DFT results

[r2SCAN+rVV10] methylated amorphous SiO2 (a model of SiOCH), with 2.8 Si-CH3 and 1.4 OH per nm², reaction O-H* + Ru(EtCp)(dmpd) → O-Ru(EtCp)* + Hdmpd (Ru(EtCp)(dmpd) = (2,4-dimethylpentadienyl)(ethylcyclopentadienyl)ruthenium) at a full inhibitor layer of acetic acid (bound by AcOH + OH* → C2H3O2* + H2O; 0.7 per nm²), 1.45 nm² cell (remark: not checked against measurements; one patch of a glass that a learned potential made; the slab may have a lower form): reaction energy to the adsorbed products, relative to the separated reactants = 0.26 eV, energy of the separated products relative to the separated reactants = 1.74 eV
[rev-vdW-DF2] cyclo[C(CH)CHCHCHCH]* + * → cyclo[C(C)CHCHCHCH]* + H* over Ru(0001) (remark: not checked against measurements): reaction energy at infinite separation of the adsorbed species = -0.27 eV
[rev-vdW-DF2] dissociation step SiO(a) → O(a) + Si(a) on a C54-type TiSi₂(111) slab terminated by Si (remark: not checked against measurements; the surface itself rearranges): reaction energy at infinite separation of the adsorbed species = -0.10 eV
[r2SCAN+rVV10//rev-vdW-DF2] the reaction CCN* → C2* + N* on Ir(211) (remark: not checked against measurements): reaction energy at infinite separation of the adsorbed species = -0.93 eV
[RPBE//rev-vdW-DF2] reaction between adsorbed SiH₄ and one chlorine adatom giving surface-bound SiH₃ and HCl on the Si-terminated (011) face of MnP-structured RhSi (axes chosen so that b < a < c) (remark: not checked against measurements): reaction energy at infinite separation of the adsorbed species = 0.38 eV
[rev-vdW-DF2//r2SCAN+rVV10] Mo(110) (clean surface), reaction tBuCOOH → C5H9O2* + H* (by C-H scission; tBuCOOH = pivalic acid), simulation cell cross-section 1.12 nm² (remark: not checked against measurements): reaction energy to the adsorbed products relative to the separated reactants (annealed surface) = -1.83 eV
[r2SCAN+rVV10//rev-vdW-DF2] reaction Rh(C₂H₅)Cl₂* + H* → RhCl₂* + C₂H₆* on the Al/Rh-terminated RhAl(110) surface (remark: this method puts whole depositions too far uphill): reaction energy at infinite separation of the adsorbed species = -0.34 eV
[RPBE//rev-vdW-DF2] dissociation of adsorbed SiO into adsorbed O and adsorbed Si on the Si-terminated NiSi₂(111) surface (remark: not checked against measurements): reaction energy at infinite separation of the adsorbed species = 0.88 eV
[RPBE//r2SCAN+rVV10] Si(100)-(2×1):OH,H with one OH and one H per dimer and the OH groups aligned along one side of the row, reaction O-H* + O-Hf(NEtMe)3* → (O)2Hf(NEtMe)2* + HNEtMe (later ligand exchange; following O-H* + Hf(NEtMe)4 → O-Hf(NEtMe)3* + HNEtMe; the grafted Hf is bonded to one O of the surface), periodic surface cell, 1.18 nm² (remark: not checked against measurements; may be largely strain): reaction energy ΔE_r to the isolated products = -0.86 eV, reaction energy ΔE before by-product desorption, products adsorbed = -0.73 eV, E_des (product) = -0.14 eV
[r2SCAN+rVV10//rev-vdW-DF2] the reaction chain-C6* → 2 CCC* on Al-terminated RuAl(100), chain-C6: a chain of bare carbon atoms (remark: not checked against measurements): reaction energy at infinite separation of the adsorbed species = 1.39 eV
[rev-vdW-DF2] H-loss step CH₂CCHC(CH₂)OH* → CH₂CCHC(CH₂)O* + H* on the ScSi(010) slab (Sc/Si-terminated, bulk cell edges c < a < b) (remark: not checked against measurements): reaction energy at infinite separation of the adsorbed species = -1.14 eV
[r2SCAN+rVV10//rev-vdW-DF2] the reaction CH3C(C)CH2* → CH3C(C)CH* + H* on Al/Ni-terminated NiAl(110) (remark: not checked against measurements): reaction energy at infinite separation of the adsorbed species = 0.13 eV
[RPBE//rev-vdW-DF2] the reaction SiCl2CH2CHCH2* → SiClCH2CHCH2* + Cl* on Si-terminated PtSi(011) (axes b < a < c) (remark: not checked against measurements): reaction energy at infinite separation of the adsorbed species = -0.62 eV
[optB88-vdW//rev-vdW-DF2] scission of CH₃CC* into CH₂CC* and H* on the (100) face of the δ phase of Ni₂Si terminated by Ni (axes b < a < c) (remark: not checked against measurements): reaction energy at infinite separation of the adsorbed species = 0.55 eV
[optB88-vdW//r2SCAN+rVV10] non-crystalline Si₃N₄ with 4.3 surface NH₂ and 4.3 surface NH per square nanometer, reaction N-H* + HfCp2Cl2 → N-Hf(C5H5)2Cl* + HCl (HfCp2Cl2 = dichlorobis(cyclopentadienyl)hafnium) at a full inhibitor layer of acetylacetone (enol) (bound by Hacac + NH2* → C5H7O2* + NH3; 3.4 per nm²), less one molecule per cell,, simulation cell cross-section 1.16 nm² (remark: not checked against measurements; its edge-sharing tetrahedra may be unusually reactive; one patch of a glass that a learned potential made; the slab has a lower form): energy of the separated products relative to the separated reactants = 1.90 eV
[optB88-vdW//r2SCAN+rVV10] amorphous TiO₂ with 4.1 OH/nm², reaction [C2H5O]* + Ru(EtCp)2 → EtCp* + [C2H5O]Ru(EtCp) (Ru(EtCp)2 = bis(ethylcyclopentadienyl)ruthenium) at a full inhibitor layer of ethanol (bound by EtOH + OH* → C2H5O* + H2O; 4.1 per nm²), simulation cell cross-section 1.46 nm² (remark: not checked against measurements; one patch of a glass that a learned potential made): energy of the separated products relative to the separated reactants = 2.29 eV